First-principles data

Within r²SCAN, the (010) facet of orthorhombic ZnB₁₂C₂ [Imma, No. 74] is found to have a surface energy per unit area of 1.83 J m⁻².